DFT results

Task: estimate the r²SCAN's harmonic phonons, and in part a learned potential's expansion of a structure that it relaxed and DFT didn't result for zinc-blende beryllium selenide.
Answer: band-gap ZPR with r2SCAN phonons -133 meV, zero-point plus thermal band-gap renormalisation at 300 K (r²SCAN phonons) -180 meV and dE_g/dT near 300 K (r2SCAN phonons) -0.280 meV/K

Q: What does r²SCAN's harmonic phonons, and in part a learned potential's expansion of a structure that it relaxed and DFT didn't give for ordered MgSe0.5S0.5 (P-4m2)?
A: The band-gap ZPR with r2SCAN phonons is -231 meV, the zero-point plus thermal band-gap renormalisation at 300 K (r²SCAN phonons) is -414 meV and the dE_g/dT near 300 K (r2SCAN phonons) is -0.944 meV/K.